Simulation summary

Ga2Al2Pd7 (P-6m2, hexagonal)
functional: DFT (PBEsol)
remark: doubtful: it includes the strain energy of another functional's geometry
formation energy: -0.61 eV per atom

ZnPbSe2 (R-3m, rhombohedral)
functional: DFT-LDA
remark: doubtful: it includes the strain energy of another functional's geometry
formation energy: -0.43 eV per atom

Nb2S3Te (Imm2)
functional: PBE+D3(BJ)
formation energy: -0.98 eV per atom

Ni8PdFe2Mn (P4mm, tetragonal)
functional: vdW-DF-cx
remark: doubtful: it includes the strain energy of another functional's geometry
formation energy: -0.06 eV per atom

Ga2Ni2In2O9 (Pbam, orthorhombic)
functional: PBE+U
formation energy: -1.50 eV per atom

Au12NiLu (Fm-3c, cubic)
functional: DFT (PBE)
formation energy: -0.02 eV per atom

La3Ge2N3O4 (Immm)
functional: RPBE
formation energy: -1.66 eV per atom

PbSi3Ge4 (Cm)
functional: PBE+rVV10L
remark: doubtful: it includes the strain energy of another functional's geometry
formation energy: 0.18 eV per atom

BeGeS3 (R3m, rhombohedral)
functional: PET-OMat-S (machine-learned potential)
remark: doubtful: it includes the strain energy of another functional's geometry
formation energy: -0.45 eV per atom

VWS3Te (P3m1, trigonal)
functional: PBE+D3(BJ)
formation energy: -0.72 eV per atom

ZrTi3Si4 (Cmc21)
functional: MACE-MPA-0 (machine-learned potential)
formation energy: -0.78 eV per atom

Ta2Ti3 (P3m1, trigonal)
functional: DFT-LDA
remark: doubtful: it includes the strain energy of another functional's geometry
formation energy: 0.14 eV per atom

Ge2Ga2Te5 (P-3m1, trigonal)
functional: r2SCAN+rVV10
remark: doubtful: it includes the strain energy of another functional's geometry
formation energy: -0.13 eV per atom

CuPt (Pm-3m, cubic)
functional: DFT (PBE)
formation energy: -0.08 eV per atom

RuIrGe (P4/nmm)
functional: DFT (PBE)
remark: doubtful: it includes the strain energy of another functional's geometry
formation energy: 0.12 eV per atom

Ga3As2Sb (I-4m2)
functional: DFT (PBE)
formation energy: -0.26 eV per atom